DFT results

Formula, Symmetry, Functional, Median ħω of optical transitions [eV]
orthorhombic Mg2AgGaS4, Fmm2, mTASK, 8.870
cubic potassium tantalum oxide, Pm-3m, LDA, 6.040
triclinic NaTeAsO5, P-1, LC-ωPBE, 15.36
monoclinic ordered BeSiSb0.5As1.5, C2, PBEsol, 3.962
tetragonal Ag3PSe4, I-42m, r2SCAN, 3.810
M'-yttrium orthotantalate, P2/c, evGW@r2SCAN, 11.59
monoclinic Se2Te, C2, r2SCAN+rVV10, 2.643
Ca2CdO3, P-3m1, mTASK, 10.68
monoclinic In4Al2P2Sb3As, Pm, HSE06, 4.019
orthorhombic ordered Hg0.2Zn0.8S0.2Te0.8, F222, HSE06, 5.157
Fe3RuAl12, Amm2, B1WC, 3.659
tetragonal Ag4CuAuV2Te8, I-4m2, HSE06, 4.023